First-principles data

W2N [P6_3/mmc, hexagonal] | r2SCAN | width of the spectral range with hyperbolic behavior: 0.00 eV | metric chroma (C*): 5 | color coordinate L*: 74 | colour coordinate a*: 1 | b* value: 5 | lowest plasma energy E_p over electric-field directions: 5.48 eV
MgHfPd [P4/nmm, tetragonal] | r2SCAN | width of the spectral range with hyperbolic behavior: 0.00 eV | metric chroma (C*): 3 | color coordinate L*: 79 | colour coordinate a*: -2 | b* value: -3 | lowest plasma energy E_p over electric-field directions: 4.36 eV